Relaxed structures from a DFT study of In on Al's site at the Al core of the 90° Shockley partial in AlAs (F-43m)

They can include metastable forms and reference structures, such as a clean host or a free molecule. Learned potentials proposed many of the starting structures, and made any amorphous part.

The defect in the dipole's cell (Al287As288In, charge -2), relaxed in r2SCAN:
576
Lattice="19.6482 -19.728 0.0167 22.0094 19.728 -0.0284 0 0 16.0645" pbc="T T T"
As 20.443 -16.852 0.033
Al 22.739 -16.022 0.03
As 15.685 -13.556 0.023
As 22.64 -13.56 0.016
Al 18.01 -12.733 0.02
As 10.991 -10.266 0.026
As 17.98 -10.267 0.013
Al 13.325 -9.429 0.005
Al 20.303 -9.448 0.008
As 20.34 -6.984 0.004
Al 29.545 -6.215 0.006
Al 8.605 -6.134 0.021
Al 15.715 -6.146 0.002
As 36.278 -3.786 -0.002
As 8.509 -3.681 0.025
Al 3.814 -2.87 0.028
Al 18.208 -2.864 -0.002
As 38.285 -0.43 -0.01
As 35.487 2.832 0.027
As 21.203 2.883 -0.008
Al 37.806 3.707 0.009
Al 16.7 3.769 -0.004
As 30.658 6.116 0.021
As 16.761 6.212 -0.002
As 23.64 6.176 -0.004
Al 19.057 7.014 -0.003
Al 25.973 6.986 -0.001
Al 32.996 6.968 0.006
As 19.066 9.466 0.002
As 26 9.451 0.001
Al 14.461 10.227 0.013
Al 21.369 10.285 -0.001
Al 28.329 10.272 0.008
As 14.431 12.668 0.046
As 21.321 12.743 0.002
As 28.294 12.738 -0.001
Al 16.72 13.498 -0.004
Al 23.629 13.563 -0.001
As 23.514 16.021 -0.002
Al 18.886 16.833 -0.004
As 3.452 -0.421 0.103
Al 1.126 0.419 0.057
Al 7.918 0.398 0.077
Al 30.655 3.628 0.055
Al 31.934 -3.022 0.17
Al 13.975 0.626 0.251
As 32.498 -0.616 0.664
Al 11.667 0.616 1.401
As 34.758 -0.608 1.797
As 12.268 -3.589 1.874
As 28.822 -0.474 1.875
Al 24.386 0.427 1.926
As 10.98 2.943 1.938
As 16.985 -16.843 2.039
Al 19.293 -16.016 2.039
As 19.178 -13.556 2.027
As 26.069 -13.526 1.997
Al 14.48 -12.765 2.03
Al 21.488 -12.736 2.022
As 14.477 -10.279 2.02
As 21.453 -10.276 2.014
As 28.336 -10.271 1.998
Al 30.654 -9.522 2.002
Al 9.831 -9.402 2.038
Al 16.813 -9.448 2.021
Al 23.76 -9.447 2.011
As 30.641 -7.094 2.002
As 16.856 -6.977 2.021
As 23.788 -6.99 2.003
As 9.842 -6.908 2.027
Al 19.193 -6.157 2.013
Al 26.1 -6.181 1.997
Al 12.195 -6.069 1.962
As 5.029 -3.676 2.044
As 19.331 -3.694 2.013
As 26.195 -3.721 1.983
Al 35.146 -3.039 2.023
Al 21.673 -2.856 1.995
Al 28.507 -2.933 1.989
Al 14.708 -2.814 1.989
As 22.029 -0.406 1.979
Al 17.551 0.416 2.031
Al 39.325 0.43 2.015
As 4.233 2.871 2.017
As 17.779 2.878 2.005
As 24.706 2.879 1.982
Al 34.2 3.578 2.024
Al 20.082 3.713 2.007
Al 27.08 3.671 1.989
Al 6.497 3.754 1.974
Al 13.247 3.802 1.973
As 27.15 6.146 2
As 34.153 6.082 2.009
As 13.304 6.236 2.003
As 20.183 6.175 2.009
Al 8.716 7.02 1.966
Al 15.611 6.998 2.009
Al 22.496 7.001 2.009
Al 29.495 6.96 2.035
As 15.613 9.439 2.022
As 29.517 9.448 2.017
As 22.522 9.464 2.012
Al 17.907 10.266 2.014
Al 24.842 10.286 2.012
As 17.859 12.718 2.022
As 24.807 12.751 2.012
Al 20.151 13.552 2.012
Al 27.129 13.587 2.013
As 20.032 16.009 2.012
Al 22.319 16.848 2.004
As 21.995 19.303 2.015
Al 32.934 -6.313 2.096
Al 7.353 -2.796 2.07
As 15.277 -0.418 2.059
Al 4.634 0.423 2.089
As 31.767 2.785 2.106
As 32.894 -3.887 2.205
As 7.003 -0.349 2.207
Al 31.068 0.403 2.349
As 11.82 -0.39 3.703
Al 11.209 -2.76 3.936
Al 27.731 0.391 3.874
As 20.444 -16.853 4.047
Al 22.744 -16.026 4.043
As 15.679 -13.571 4.034
As 22.63 -13.568 4.031
Al 18.003 -12.743 4.032
Al 24.929 -12.744 4.02
As 10.995 -10.276 4.039
As 17.98 -10.279 4.025
As 24.883 -10.292 4.017
Al 20.3 -9.456 4.02
Al 27.186 -9.491 4.009
Al 13.32 -9.407 4.022
As 27.18 -7.054 4.007
As 20.341 -6.994 4.014
As 13.342 -6.916 4
Al 29.497 -6.335 4.009
Al 22.657 -6.16 4.008
Al 15.7 -6.123 4.028
Al 8.686 -6.01 4.04
As 29.49 -3.922 3.981
As 15.808 -3.655 4.036
As 22.784 -3.701 4
As 8.718 -3.491 4.046
Al 3.784 -2.875 4.041
Al 25.106 -2.876 3.99
Al 18.192 -2.848 4.02
As 3.426 -0.424 4.044
As 25.412 -0.422 3.966
As 38.112 -0.422 3.956
Al 1.102 0.418 4.039
Al 14.114 0.396 4.042
Al 20.937 0.424 4.023
Al 35.728 0.406 3.968
As 28.228 2.827 4.012
As 14.337 2.869 3.967
As 21.225 2.879 4.008
As 35.452 2.856 4.019
As 7.573 3.013 4.007
Al 16.634 3.696 4.006
Al 23.56 3.705 4.002
Al 37.79 3.691 4.008
Al 9.874 3.787 3.965
As 9.862 6.231 3.964
As 16.727 6.156 4.017
As 23.66 6.172 4.009
Al 12.161 7.018 4.005
Al 19.029 6.986 4.016
Al 25.994 6.989 4.014
Al 32.997 6.957 4.024
As 19.048 9.445 4.024
As 12.151 9.45 4.009
As 26.029 9.466 4.014
Al 14.463 10.217 4.037
Al 21.353 10.276 4.02
Al 28.36 10.313 4.023
As 21.306 12.735 4.023
As 28.363 12.803 4.014
Al 16.706 13.52 4.038
Al 23.614 13.558 4.017
As 23.489 16.016 4.016
Al 18.859 16.852 4.01
As 36.256 -3.756 4.072
As 18.593 -0.406 4.072
Al 30.638 3.628 4.113
As 30.652 6.114 4.062
As 14.437 12.647 4.075
Al 31.71 -3.032 4.19
Al 8.053 0.613 4.278
As 31.208 -0.617 4.588
Al 10.374 0.602 5.388
As 28.899 -0.636 5.744
As 10.989 2.935 5.95
Al 19.268 -16.031 6.05
As 19.162 -13.568 6.044
As 26.065 -13.528 6.042
Al 14.516 -12.73 6.044
Al 21.474 -12.748 6.038
As 14.497 -10.258 6.024
As 21.438 -10.287 6.032
As 28.335 -10.284 6.016
Al 23.745 -9.46 6.021
Al 30.646 -9.504 6.034
Al 9.834 -9.41 6.048
Al 16.828 -9.441 6.032
As 30.626 -7.075 6.04
As 16.871 -6.977 6.023
As 23.764 -7.006 6.019
As 9.844 -6.914 6.043
Al 19.205 -6.159 6.023
Al 26.075 -6.21 6.015
Al 12.193 -6.066 6.027
As 26.146 -3.761 6.005
As 5.008 -3.705 6.034
As 19.344 -3.701 6.016
As 12.256 -3.577 6.027
Al 28.467 -3.05 5.99
Al 21.684 -2.863 6.016
Al 7.321 -2.81 6.035
As 34.813 -0.455 6.023
As 22.057 -0.418 6.019
Al 24.387 0.424 6.014
Al 39.242 0.411 6.008
As 4.222 2.874 6.039
As 17.759 2.872 6.016
As 24.701 2.878 6.014
Al 13.276 3.731 5.983
Al 20.076 3.699 6.012
Al 27.067 3.674 6.019
Al 6.494 3.752 6.039
As 27.148 6.148 6.025
As 13.296 6.183 6
As 20.18 6.163 6.019
As 34.204 6.163 6.032
Al 8.719 7.003 5.984
Al 15.597 6.984 6.026
Al 22.495 6.989 6.016
As 15.606 9.431 6.047
As 22.521 9.452 6.021
As 29.516 9.454 6.036
Al 17.899 10.268 6.033
Al 24.84 10.272 6.021
As 17.852 12.722 6.048
As 24.8 12.735 6.019
Al 20.14 13.567 6.028
Al 27.12 13.567 6.016
As 20.015 16.028 6.028
Al 22.305 16.859 6.021
As 21.965 19.316 6.008
As 16.951 -16.854 6.051
Al 32.921 -6.275 6.087
As 32.865 -3.849 6.149
Al 35.08 -2.913 6.067
Al 14.672 -2.793 6.064
As 6.752 -0.41 6.107
Al 4.478 0.412 6.075
Al 17.403 0.422 6.067
As 31.954 2.844 6.102
Al 34.277 3.692 6.062
Al 29.492 6.968 6.063
As 15.023 -0.349 6.179
Al 32.543 0.433 6.32
As 10.219 -0.417 7.677
Al 10.838 -2.797 7.939
Al 28.062 0.345 7.911
As 22.627 -13.569 8.046
Al 24.915 -12.711 8.034
As 17.977 -10.272 8.046
As 24.88 -10.268 8.032
Al 20.299 -9.451 8.042
Al 27.189 -9.479 8.021
Al 13.329 -9.44 8.036
As 13.374 -6.969 8.006
As 20.337 -6.988 8.038
As 27.182 -7.041 8.026
Al 29.486 -6.271 8.045
Al 22.657 -6.159 8.032
Al 15.719 -6.148 8.034
As 29.514 -3.851 8.034
As 15.856 -3.69 8.029
As 22.793 -3.698 8.027
Al 18.217 -2.867 8.029
Al 25.119 -2.853 8.016
As 18.606 -0.426 8.017
As 25.595 -0.422 7.957
As 38.175 -0.418 8.045
Al 20.923 0.423 8.007
As 28.279 2.815 7.994
As 7.637 2.88 8.021
As 21.213 2.878 8.022
As 14.421 3.025 8.014
Al 23.548 3.706 8.019
Al 37.779 3.693 8.044
Al 9.896 3.764 7.967
Al 16.703 3.769 8.027
As 9.86 6.208 7.987
As 16.761 6.211 8.034
As 23.647 6.169 8.027
Al 12.166 6.989 8.009
Al 19.057 7.016 8.028
Al 25.982 6.976 8.032
Al 32.998 6.958 8.048
As 12.155 9.426 8.015
As 26.005 9.444 8.032
As 19.065 9.467 8.036
Al 21.367 10.29 8.029
Al 28.333 10.269 8.044
As 21.317 12.747 8.03
As 28.3 12.737 8.031
Al 16.686 13.553 8.049
Al 23.625 13.567 8.026
As 23.507 16.025 8.021
Al 18.839 16.857 8.038
As 20.431 -16.857 8.058
Al 22.727 -16.029 8.056
As 15.68 -13.564 8.058
Al 18.002 -12.738 8.055
As 10.993 -10.274 8.06
Al 8.611 -6.133 8.053
As 8.517 -3.676 8.053
As 36.22 -3.724 8.083
Al 31.766 -2.951 8.144
Al 3.808 -2.869 8.05
As 31.458 -0.584 8.137
As 3.428 -0.422 8.105
Al 1.093 0.413 8.058
Al 7.934 0.406 8.067
Al 35.797 0.352 8.146
As 35.464 2.831 8.061
Al 30.672 3.584 8.1
As 30.668 6.088 8.06
Al 14.451 10.245 8.051
As 14.411 12.689 8.086
Al 14.004 0.624 8.259
Al 11.679 0.597 9.35
As 12.267 -3.614 9.876
As 26.068 -13.523 10.025
As 21.448 -10.281 10.048
As 28.339 -10.272 10.024
Al 23.754 -9.452 10.045
Al 30.657 -9.512 10.036
As 30.642 -7.086 10.034
As 23.777 -6.998 10.041
Al 19.193 -6.157 10.047
Al 26.086 -6.188 10.034
Al 12.195 -6.088 9.979
As 19.331 -3.694 10.05
As 26.176 -3.734 10.028
Al 21.674 -2.858 10.031
Al 28.483 -2.926 10.029
Al 14.701 -2.81 10.016
As 28.828 -0.484 10.048
As 22.03 -0.409 10.018
Al 17.567 0.415 10.049
Al 24.393 0.413 9.954
Al 39.326 0.42 10.032
As 4.228 2.87 10.043
As 10.983 2.914 9.965
As 17.782 2.877 10.033
As 24.713 2.868 10.017
Al 27.093 3.65 10.015
Al 20.085 3.711 10.033
Al 6.49 3.759 10.001
Al 13.245 3.795 10.003
As 27.155 6.13 10.032
As 13.301 6.231 10.034
As 20.186 6.172 10.035
Al 8.717 7.019 9.988
Al 15.607 7.002 10.041
Al 22.498 7 10.034
As 22.524 9.463 10.037
Al 17.903 10.275 10.042
Al 24.842 10.286 10.038
As 17.855 12.727 10.043
As 24.807 12.751 10.037
Al 20.146 13.56 10.038
Al 27.128 13.586 10.041
As 20.028 16.014 10.03
Al 22.315 16.849 10.027
As 22.002 19.304 10.032
As 16.977 -16.848 10.069
Al 19.283 -16.021 10.067
As 19.175 -13.56 10.059
Al 14.48 -12.766 10.067
Al 21.484 -12.74 10.054
As 14.479 -10.28 10.055
Al 9.83 -9.411 10.07
Al 16.813 -9.447 10.056
As 16.855 -6.976 10.056
As 9.84 -6.916 10.059
Al 32.91 -6.208 10.109
As 5.025 -3.678 10.067
Al 7.352 -2.81 10.095
Al 35.099 -2.806 10.093
As 15.296 -0.414 10.076
As 34.571 -0.431 10.097
Al 4.617 0.42 10.086
As 31.809 2.737 10.148
Al 34.218 3.564 10.08
As 34.16 6.076 10.05
Al 29.504 6.937 10.069
As 15.609 9.445 10.051
As 29.52 9.432 10.051
As 32.862 -3.766 10.173
As 6.987 -0.362 10.181
Al 31.246 0.302 10.327
As 11.903 -0.477 11.598
Al 11.222 -2.799 11.946
Al 35.905 0.382 11.92
As 24.887 -10.293 12.049
Al 27.19 -9.492 12.037
As 27.184 -7.056 12.04
As 13.336 -6.914 12.031
Al 29.501 -6.332 12.04
Al 22.656 -6.161 12.046
As 29.494 -3.922 12.016
As 22.779 -3.703 12.042
Al 25.1 -2.881 12.031
As 25.376 -0.427 12.022
Al 27.681 0.399 11.954
As 14.338 2.871 11.998
As 21.22 2.88 12.038
As 7.572 3.029 12.037
Al 16.635 3.696 12.033
Al 23.554 3.707 12.024
Al 37.801 3.704 12.046
Al 9.885 3.798 11.992
As 9.861 6.241 11.988
As 16.73 6.157 12.044
As 23.657 6.174 12.036
Al 12.163 7.024 12.037
Al 19.032 6.984 12.041
Al 25.991 6.992 12.033
As 19.053 9.441 12.044
As 12.155 9.458 12.041
As 26.027 9.469 12.041
Al 21.356 10.275 12.045
Al 28.359 10.312 12.049
As 21.311 12.733 12.044
As 28.36 12.802 12.042
Al 23.617 13.558 12.043
As 23.495 16.016 12.038
Al 18.882 16.857 12.042
As 20.444 -16.853 12.075
Al 22.743 -16.027 12.073
As 15.692 -13.559 12.069
As 22.634 -13.57 12.062
Al 18.011 -12.736 12.066
Al 24.932 -12.744 12.052
As 10.993 -10.281 12.073
As 17.983 -10.273 12.059
Al 20.303 -9.453 12.056
Al 13.317 -9.406 12.054
As 20.34 -6.992 12.051
Al 15.694 -6.12 12.06
Al 8.683 -6.012 12.069
As 15.797 -3.651 12.068
As 36.27 -3.736 12.056
As 8.718 -3.492 12.073
Al 3.788 -2.877 12.067
Al 18.183 -2.847 12.052
As 3.448 -0.423 12.065
As 18.578 -0.404 12.107
As 38.257 -0.415 12.051
Al 1.125 0.419 12.053
Al 14.131 0.396 12.058
Al 20.921 0.425 12.051
As 28.224 2.826 12.058
As 35.493 2.845 12.07
Al 30.652 3.575 12.137
As 30.66 6.078 12.098
Al 32.997 6.95 12.054
Al 14.46 10.249 12.056
As 14.431 12.687 12.072
Al 16.709 13.544 12.053
Al 31.715 -3.036 12.221
Al 7.921 0.614 12.262
As 31.251 -0.623 12.744
In 10.312 0.547 13.37
As 28.934 -0.615 13.789
As 28.342 -10.274 14.047
Al 26.091 -6.206 14.048
As 26.172 -3.755 14.042
Al 28.49 -3.027 14.011
Al 21.671 -2.863 14.049
As 34.904 -0.455 13.977
Al 24.334 0.442 14.032
Al 39.373 0.43 14.043
As 17.753 2.873 14.048
As 24.687 2.891 14.044
As 11.007 3.022 13.993
Al 20.071 3.7 14.042
Al 27.047 3.705 14.03
Al 13.297 3.755 14.016
As 13.309 6.202 14.031
As 20.177 6.164 14.049
Al 8.723 7.01 14.015
Al 22.493 6.991 14.044
Al 24.838 10.273 14.05
As 17.869 12.71 14.049
As 24.798 12.736 14.049
Al 27.118 13.566 14.046
As 16.976 -16.845 14.089
Al 19.287 -16.022 14.086
As 19.175 -13.56 14.077
As 26.07 -13.526 14.076
Al 14.517 -12.726 14.073
Al 21.486 -12.741 14.072
As 14.494 -10.253 14.059
As 21.449 -10.281 14.065
Al 23.755 -9.454 14.054
Al 30.653 -9.496 14.068
Al 9.831 -9.407 14.076
Al 16.826 -9.438 14.064
As 30.647 -7.062 14.069
As 16.865 -6.975 14.055
As 23.778 -7 14.054
As 9.84 -6.912 14.075
Al 32.948 -6.278 14.112
Al 19.199 -6.157 14.057
Al 12.188 -6.061 14.06
As 5.006 -3.705 14.066
As 19.333 -3.699 14.05
As 12.243 -3.57 14.068
Al 35.145 -2.919 14.063
Al 7.32 -2.817 14.067
Al 14.66 -2.789 14.095
As 22.019 -0.414 14.058
Al 4.469 0.409 14.119
Al 17.381 0.425 14.102
As 4.221 2.873 14.073
Al 34.304 3.685 14.08
Al 6.493 3.753 14.078
As 27.138 6.17 14.053
As 34.204 6.157 14.066
Al 15.606 6.999 14.051
Al 29.488 6.971 14.076
As 15.611 9.445 14.061
As 22.519 9.453 14.051
As 29.514 9.456 14.063
Al 17.91 10.262 14.052
Al 20.156 13.557 14.055
As 20.045 16.014 14.05
Al 22.331 16.854 14.053
As 22.059 19.316 14.057
As 32.921 -3.845 14.167
As 6.743 -0.414 14.16
As 14.994 -0.343 14.219
As 31.969 2.816 14.172
Al 32.658 0.43 14.441
As 10.199 -0.445 15.854
Al 27.941 0.417 15.888
As 13.366 -6.955 16.045
Al 25.12 -2.86 16.038
Al 10.833 -2.808 16.003
As 25.55 -0.413 15.966
Al 20.897 0.43 16.047
Al 35.972 0.389 15.975
As 28.253 2.86 16.014
Al 9.892 3.787 16.006
As 9.857 6.227 16.026
Al 12.168 6.99 16.041
As 12.159 9.426 16.047
Al 24.928 -12.699 16.07
As 24.901 -10.25 16.065
Al 27.213 -9.452 16.054
As 27.232 -7 16.058
Al 22.661 -6.157 16.062
As 29.611 -3.754 16.058
As 15.849 -3.688 16.059
As 22.793 -3.694 16.055
As 18.58 -0.422 16.057
As 7.642 2.877 16.055
As 14.418 3.023 16.051
Al 23.537 3.716 16.051
